Simulation summary

We ran LDA on CaMg2P2 (P-3m1, #164) and found that its CBM effective mass is 0.39 m₀.

When BaTaNbO6 (Cm, #8) is calculated with r²SCAN+rVV10, the CBM effective mass is 1.30 m₀.

When ordered AgAlSe1.5S0.5 (C2, #5) is calculated with LDA, the CBM effective mass is 0.14 m₀.

When PbSb2O6-type calcium metaantimonate (P-31m, #162) (under biaxial strain of -1.5% in the (0001) plane) is calculated with rev-vdW-DF2, the CBM effective mass is 0.40 m₀.

We ran PBEsol on ordered Sn0.25Si0.75O2 (P-4, #81) and found that its CBM effective mass is 0.77 m₀.

We ran PBEsol on Ba2CN2BrI (Cm, #8) (remark: doubtful) and found that its CBM effective mass is 0.43 m₀.

When Na2YBiO4 (P2/m, #10) is calculated with r²SCAN+D3(BJ)-ATM, the CBM effective mass is 0.49 m₀.

When LaScAg2F8 (I4/mmm) is calculated with r²SCAN+D3(BJ)-ATM, the CBM effective mass is 0.61 m₀.

We ran rSCAN on HgSb2Te2Cl2 (C2/m, #12) and found that its CBM effective mass is 0.17 m₀.

We ran optB86b-vdW on ordered H2Mg0.5Cd0.5O2 (P1, #1) and found that its CBM effective mass is 0.37 m₀.

When ordered RbTa0.75Nb0.25O3 (Im-3m, #229) is calculated with r²SCAN+D3(BJ), the CBM effective mass is 0.43 m₀.

We ran r²SCAN on CaMgSi2N4 (I-4, #82) and found that its CBM effective mass is 0.37 m₀.

When K2RuZnC6N6 (Fm-3m, #225) is calculated with LDA, the CBM effective mass is 0.68 m₀.

When Bi4S5Te (C2/m) is calculated with r²SCAN, the CBM effective mass is 0.21 m₀.

We ran r²SCAN+D3(BJ)-ATM on Sr4PBiO (I4mm) and found that its CBM effective mass is 0.27 m₀.

When Ca3ZnO4 (Pm-3m) is calculated with LDA, the CBM effective mass is 0.21 m₀.

When YHfNO2 (I212121, #24) is calculated with PBEsol, the CBM effective mass is 0.54 m₀.

We ran r²SCAN+D3(BJ) on RbAgH2I4 (I222) and found that its CBM effective mass is 0.34 m₀.

When TaGaSCl4 (C2) is calculated with rVV10 (remark: doubtful), the CBM effective mass is 1.85 m₀.

We ran HSE06 on LaRuBiO6 (P312, #149) (remark: doubtful) and found that its CBM effective mass is 3.89 m₀.

When AsSeCl (P3m1, #156) is calculated with rVV10, the CBM effective mass is 0.30 m₀.

When ordered GaP0.25As0.25Sb0.5 (Amm2, #38) is calculated with HSE03, the CBM effective mass is 0.06 m₀.

We ran PBEsol on SrCa2N2 (P-3m1, #164) and found that its CBM effective mass is 0.26 m₀.

When CaSn2S3 (P-3m1) is calculated with WC, the CBM effective mass is 0.20 m₀.

We ran r²SCAN on BaSeWO6 (P3, #143) and found that its CBM effective mass is 1.24 m₀.

When NaGaIn2I6 (R-3, #148) is calculated with PBEsol, the CBM effective mass is 1.28 m₀.

When MgBe2ZnS4 (P-42m) is calculated with PBEsol+U, the CBM effective mass is 0.59 m₀.

When Sb6WO12 (R-3, #148) is calculated with r²SCAN (remark: doubtful), the CBM effective mass is 1.28 m₀.

When K2MgSnS4 (I-42m, #121) is calculated with HSE06, the CBM effective mass is 0.38 m₀.

We ran r²SCAN on BaErB2O6 (R-3, #148) (remark: doubtful: the gap is so narrow that the bands may be inverted) and found that its CBM effective mass is 2.96 m₀.

We ran LDA on Rb2LiIrBr6 (P-3m1, #164) and found that its CBM effective mass is 0.78 m₀.

We ran LDA on Rb3AuI2 (I4/mmm) and found that its CBM effective mass is 0.54 m₀.